[transition-state theory on HSE06-D3(BJ)//r2SCAN+rVV10 with a CCSD(T) cluster correction] α-cristobalite SiO2(101) slab with 4.9 single Si–OH groups per square nanometer of surface, reaction O-GaMe2* + glycol → O-GaMe(OCH2CH2OH)* + CH4 (co-reactant's ligand exchange; following O-H* + GaMe3 → O-GaMe2* + CH4; the grafted Ga is bonded to one O and one OH of the surface), 1.63 nm² supercell (remark: r2SCAN+rVV10 missed its lab check on barriers): log10 of the rate constant of crossing the barrier in s⁻¹ (from the adsorbed state, 100 °C) = -6.4, log10 of the rate constant of crossing the barrier in s⁻¹ (from the adsorbed state, 200 °C) = -2.5, log10 of the rate constant of crossing the barrier in s⁻¹ (from the adsorbed state, 300 °C) = 0.0, log10 of the rate constant of crossing the barrier in s⁻¹ (from the adsorbed state, 400 °C) = 1.8